Computed values

* low-density amorphous InGaZnO4 (5.24 g/cm³), Ga atom (bonded to 4 O at 1.83 to 1.90 Å), no defects, quench #8: LAK on r2SCAN geometries (remark: such values missed their lab check; a learned potential made the glass; the sign means little, as η is near 1) NQCC C_Q for Ga-71 -13.9 MHz